Computed values

compound, system, theory, remark, result
"Si(111) capped by a monolayer of H, one on each topmost Si", "etch step (*Si)GeBr3 + Br(g) → *Si• + GeBr4(g) (Br• breaking the last Ge-Si back bond, from the Ge side), surface unit cell of 1.15 nm²", rev-vdW-DF2//r2SCAN+rVV10, not checked against measurements; without the halogen atom's spin-orbit coupling, "adsorption energy before reaction (negative if bound) -0.42 eV; reaction energy (from the separated reactants to the separated products) -0.38 eV; reaction energy (from the separated reactants to the adsorbed products, before desorption) -0.77 eV"
hydroxylated α-cristobalite SiO₂(101) with 4.9 single silanols per nm², "reaction O-H* + Ru(EtCp)(dmpd) → O-Ru(dmpd)* + EtCpH (first ligand exchange; dmpd = 2,4-dimethylpentadienyl), surface cell area 1.63 nm²", HSE06-D3(BJ)//r2SCAN+rVV10, not checked against measurements, "adsorption energy before reaction (negative if bound) -1.17 eV; reaction energy (from the separated reactants to the separated products) 1.62 eV; reaction energy (from the separated reactants to the separated products, at the best site found) 1.28 eV; reaction energy (from the separated reactants to the adsorbed products, before desorption) 0.11 eV; desorption energy of the gaseous product 1.51 eV"